Calculated properties

β-Si₃N₄(0001) with NH₂ at 6.0 × 10¹⁴ cm⁻² and NH at 6.0 × 10¹⁴ cm⁻², reaction N-Si(NCO)3* + NH3 → N-Si(NCO)2(NH2)* + HNCO (co-reactant's ligand exchange; following N-H* + Si(NCO)4 → N-Si(NCO)3* + HNCO; the grafted Si is bonded to one NH of the surface), lateral cell size 1.50 nm² by transition-state theory on r²SCAN+rVV10 (remark: this method missed its lab check on barriers; a higher saddle may lie on the way; the products lie above the transition state) => log_10 r for barrier crossing from the gas phase (r in s⁻¹ per unoccupied site, p = 1 Torr, T = 100 °C) -1.1, log_10 r for barrier crossing from the gas phase (r in s⁻¹ per unoccupied site, p = 1 Torr, T = 200 °C) -0.6, log_10 r for barrier crossing from the gas phase (r in s⁻¹ per unoccupied site, p = 1 Torr, T = 300 °C) -0.4, log_10 r for barrier crossing from the gas phase (r in s⁻¹ per unoccupied site, p = 1 Torr, T = 400 °C) -0.2, log10 of the first-order rate constant in s⁻¹ for barrier crossing from the adsorbed state at 100 °C 4.8, log10 of the first-order rate constant in s⁻¹ for barrier crossing from the adsorbed state at 200 °C 6.2
α-cristobalite SiO2(101) with 4.9 F per nm², etch step (*O)SiF3 + CF3(g) → *O• + SiF3(CF3)(g) (CF3• breaking the last Si-O back bond, from the Si side; once the site has reacted with 2 HF), 1.63 nm² cell by transition-state theory on RPBE//r²SCAN+rVV10 (remark: r2SCAN+rVV10 missed its lab check on barriers; a lower path may exist; semilocal DFT tends to lower or remove radicals' barriers) => common logarithm of the rate in s⁻¹ per empty site for crossing the barrier from the gas at 1 Torr and 25 °C -38.8, common logarithm of the rate in s⁻¹ per empty site for crossing the barrier from the gas at 1 Torr and 250 °C -21.5, common logarithm of the rate in s⁻¹ per empty site for crossing the barrier from the gas at 1 Torr and 600 °C -12.0
F-terminated Ge(110) (one F per surface Ge atom), etch step (*Ge)(*GeF)2GeF + HCl(g) → (*Ge)(*GeF)GeClF + *GeHF (HCl breaking the Ge-Ge chain bond), 1.36 nm² slab model by transition-state theory on RPBE//r²SCAN+rVV10 (remark: r2SCAN+rVV10 missed its lab check on barriers) => common logarithm of the rate in s⁻¹ per empty site for crossing the barrier from the gas at 1 Torr and 25 °C -30.9, common logarithm of the rate in s⁻¹ per empty site for crossing the barrier from the gas at 1 Torr and 250 °C -16.5, common logarithm of the rate in s⁻¹ per empty site for crossing the barrier from the gas at 1 Torr and 600 °C -8.7